Simulation summary

At the DFT-PBE level, zinc-blende AlP (space group F-43m) (+1.6% biaxial strain in the (110) plane) (remark: without LO-TO splitting) shows a highest optical phonon frequency at Γ of 418 cm-1. Experimentally, unstrained AlP (zincblende, F-43m) has a zone-centre TO phonon of 439.4 cm⁻¹ (single crystal).